Computed values

When YHf3Fe8 in R3m is calculated with r²SCAN, the DOS(E_F) is 0.52 per eV per atom.
We ran r²SCAN on MgRhSi in Pnma and found that its mean atomic volume is 15.3 A^3/atom.
When BaNiCo3O8 in R-3m is calculated with HSE, the computed E_g (direct) is 1.18 eV.
We ran r²SCAN on Ag3Bi3AlS8 in R-3m and found that its lightness in the CIE L*a*b* color space is 70, its a* is 1, its CIELAB b* is -7 and its colour coordinate C* (CIELAB) is 7.
We ran r²SCAN on Ti2V2N3 in C2/m and found that its rigidity modulus is 121 GPa, its Young's modulus of elasticity is 310 GPa, its lateral contraction ratio ν is 0.28, its density ρ is 5.60 g/cm^3, its B is 228 GPa and its universal anisotropy is 1.1.
When NiIr2Ga3 in P4/mmm is calculated with r²SCAN, the unscreened free-carrier plasma energy ħω_p is 4.89 eV, the minimum unscreened plasma energy over polarizations is 4.78 eV, the lowest volume plasmon energy E_p is 20.32 eV, the localized surface plasmon resonance quality factor −ε_1/ε_2 at 633 nm is 0.14, the solar-weighted absorptance of an optically thick sample is 43 % and the luminous transmittance of a 10 nm thick film is 34 %.
When GdInBr6 in C2 is calculated with r2SCAN+rVV10, the E_f is -1.53 eV atom⁻¹.
We ran r2SCAN+rVV10 on BaHoAuTe3 in Cmcm and found that its electron m* (∥ a) is 0.33 m0, its m_e* along c is 1.2 m0 and its electron effective mass along the b axis is 1.7 m0.
When CrTiGeO6 in P42nm is calculated with r2SCAN+U, the T_N is 23 K, the mean-field transition temperature T_MF is 29 K, the Curie-Weiss temperature θ_CW is 8.5 K, the total magnon bandwidth W_mag is 12 meV, the speed of the fastest magnons is 2.4 km/s and the slowest spin-wave velocity v_sw is 1.9 km/s.
When K4Pb9 in P21/m is calculated with r²SCAN, the effective mass of electrons is 0.86 m0.
We ran HSE on Rb3Np2PuTe6 in P-31m and found that its computed E_g (direct) is 2.01 eV.
When RbMg(CO3)F in P-62m is calculated with r²SCAN, the C11 is 141 GPa, the C12 is 62.8 GPa, the C13 is 33.2 GPa, the C33 is 110 GPa and the C44 is 20.4 GPa.
When AgAlMo2O8 in C2/c is calculated with r²SCAN, the m_h* at 15° from [101] is 6.3 m0, the hole effective mass along b is 13 m0 and the m_h* at 4° from [10−1] is 18 m0.
When AgPd2Te2 in C2/m is calculated with r²SCAN, the ε_1 at 633 nm is -6.2 and the Im(ε) at 633 nm is 6.2.
When La2NiSi3 in Fmmm is calculated with r²SCAN, the mean atomic volume is 21.1 A^3/atom.
When TaWTe4 in Pmn21 is calculated with r2SCAN+rVV10, the absorption cross section per particle volume (C_abs/V) for a small sphere immersed in water, 400 to 700 nm is 9.9 μm²/μm³ and the absorption cross section per particle volume (C_abs/V) for a small sphere immersed in water, 700 to 1350 nm is 6.0 μm²/μm³.